DFT results

[HSE06+rVV10 on r²SCAN+rVV10 geometries] isolated Zr atom on substrate-free single-layer h-BN with a 21.8° misorientation tilt boundary of pentagons and heptagons having homonuclear N-N bonds (remark: not checked against measurements; the highest hop lies on one face, not in the crossing; assumes that the spin changes freely): out-of-plane migration barrier through the layer, starting at the deepest site = 3.52 eV
[DFT (r2SCAN)] amorphous In-Ga-O with In:Ga = 2:1, O atom (bonded to 4 In at 2.09 to 2.46 Å), pristine, quenched model 6 (remark: such values missed their lab check; a learned potential made the glass): electric quadrupole coupling constant C_Q of the O-17 nucleus = -2.81 MHz, η_Q = 0.81
[DFT (r2SCAN)] 4H-SiC in P63mc, Ga on Si's site next to interstitial C, 4H polytype, charge -1, on the Si site with 4 C at 1.88 to 1.89 Å and the C site with 4 Si at 1.88 to 1.90 Å (remark: such values missed their lab check): initial-state ΔBE(C 1s) vs. defect-free crystal (single atom at r = 1.1 Å from defect center) = -0.40 eV, initial-state ΔBE(C 1s) vs. defect-free crystal (single atom at r = 1.4 Å from defect center) = -0.36 eV, initial-state ΔBE(C 1s) vs. defect-free crystal (single atom at r = 2.2 Å from defect center) = -0.60 eV, initial-state ΔBE(C 1s) vs. defect-free crystal (single atom at r = 2.5 Å from defect center) = -0.56 eV, initial-state ΔBE(C 1s) vs. defect-free crystal (single atom at r = 2.6 Å from defect center) = -0.63 eV, initial-state ΔBE(C 1s) vs. defect-free crystal (single atom at r = 3.1 Å from defect center) = -0.61 eV
[ωB97X-D3(BJ)] complex of Zn(C2H4)(C2H5) with NH3 produced in the gas-phase abstraction reaction between Zn(C2H5)2 and NH2, doublet spin state: entropy change from the isolated reactants at 298 K and 1 bar = -128.8 J/(mol K), d(Zn–N) of the additional bond between the reactants = 2.24 Å, Mayer bond order of the extra zinc–nitrogen bond connecting the two reactant fragments = 0.27, q_Hirshfeld (first reactant fragment) = -0.06 e, sum of atomic spin populations over the first reactant = 0.99
[rev-vdW-DF2] β-Si3N4(0001) surface with 6.0 OH/nm² and 6.0 NH/nm², ordered monolayer of the aminosilane C11H19NSi (O-H* + R-SiMe2(NMe2) → O-SiMe2R* + HNMe2, R = benzyl), coverage 2 molecules nm⁻², 1 per surface cell (remark: this kind of calculation missed its lab check; such tilts were far too large): cant angle of the chains from the surface normal = 29 deg
[optB88-vdW//rev-vdW-DF2] Si2H6(ads) → SiH3SiH2(ads) + H(ads) on Ni-terminated δ-Ni2Si(100) (axes b < a < c), Cl-precovered at 5.7 nm⁻², periodic surface cell of 1.05 square nanometres (remark: not checked against measurements; the layer rearranges into a higher form than its reference, and a lower one may exist; it may split as it lands; an adsorbate has partly split): ΔE of reaction with adsorbates at infinite separation = -0.31 eV
[r²SCAN+rVV10] H-covered Ru(0001) (θ = 1 ML, fcc sites), N atom (in C16H40N4Ta, which has no bond to the surface; bonded to C and Ta) of reacted Ta(NtBu)(NEt2)3 (turned into C16H40N4Ta (with H from the slab, with no bond to the surface)), surface coverage 0.63 nm⁻² (remark: other products may be lower): nitrogen–carbon bond length = 1.44 Å, nitrogen–tantalum bond length = 1.77 Å, height along the surface normal, measured from the adsorbate-free slab's topmost heavy atom = 6.5 Å
[optB88-vdW//rev-vdW-DF2] the reaction SiH2Cl2* → SiHCl2* + H* on Co/Si-terminated CoSi(100) precovered with 2.6 acac per nm², 1.56 nm² cell, acac: acetylacetonate (remark: the same calculation in rev-vdW-DF2 missed its lab check on clean surfaces' barriers; it binds differently on the clean surface; the clean surface's cell may differ in width): coverage-induced shift of the transition-state energy from its clean-surface value, both relative to the gas phase = 0.98 eV